DFT results

According to r2SCAN+rVV10, GaPSe₂S₂ (space group C2) has a minimum P–S interatomic distance of 2.06 Å, a minimum P–Se interatomic distance of 2.21 Å and a minimum Ga–S interatomic distance of 2.31 Å.
According to r2SCAN, Fe₅Co₂₄ (space group I4̄3m) has a shortest Co–Co distance of 2.22 Å and a minimum Fe–Co interatomic distance of 2.43 Å.
At the r2SCAN level, Mg4PdAg3 (space group P4/mmm) shows a minimum Mg–Pd interatomic distance of 2.75 Å and a minimum Mg–Ag interatomic distance of 2.86 Å.
At the r2SCAN level, Co2Rh3Pt3 (space group Pmmm) shows a minimum Co–Rh interatomic distance of 2.66 Å, a minimum Rh–Pt interatomic distance of 2.67 Å and a shortest Pt–Pt distance of 2.70 Å.